First-principles data

Ru4ThCsAs4 (space group P4/mmm); r2SCAN; bulk modulus K 71 GPa
PrAsS (space group Pnma); r²SCAN+rVV10; bulk modulus K 77 GPa